r2SCAN predicts that NiRh2Zn4 (space group #139) has a bulk modulus of 156 GPa.

r2SCAN predicts that CuZn3 (space group #194) has a bulk modulus of 117 GPa.

r²SCAN+U gives FeIn2AlO6 (space group #146) a bulk modulus of 188 GPa.

r2SCAN predicts that LaRhSi2 (space group Cmcm) has a bulk modulus of 120 GPa.

r2SCAN predicts that Hf2CrAl3 (space group #166) has a bulk modulus of 123 GPa.

r2SCAN predicts that K3PtH5 (space group #127) has a bulk modulus of 20 GPa.

r2SCAN predicts that La2Ti2O7 (space group Cmc21) has a bulk modulus of 141 GPa.

r2SCAN gives Sm5Ga3 (space group #130) a bulk modulus of 54 GPa.

r2SCAN gives CaRu2Al10 (space group #63) a bulk modulus of 115 GPa.

r2SCAN gives Sc6Ge2SbS3 (space group C2/m) a bulk modulus of 83 GPa.

r2SCAN predicts that Cu2MnGeTe2S2 (space group #5) has a bulk modulus of 62 GPa.

r2SCAN predicts that K3Cu8Te2S4 (space group #12) has a bulk modulus of 43 GPa.

r²SCAN+U predicts that V3O5F (space group Pm) has a bulk modulus of 203 GPa.

r2SCAN gives fcc Th a bulk modulus of 56 GPa. When it is measured, the bulk modulus is 54.2 GPa.

r2SCAN gives ScRu2Ga (space group P4/mmm) a bulk modulus of 184 GPa.

r2SCAN predicts that CuFeRh4Se8 (space group #216) has a bulk modulus of 96 GPa.